product complex of the gas-phase ligand exchange Co(tmeda)Cl2 + Zn(C2H5)2 → Co(tmeda)(C2H5)Cl + Zn(C2H5)Cl, quartet; tmeda: tetramethylethylenediamine by ωB97X-D3(BJ) -> Zn-Cl distance (bond that the reaction forms) 2.22 Å, Zn-Cl Mayer bond order (bond that the reaction forms) 0.78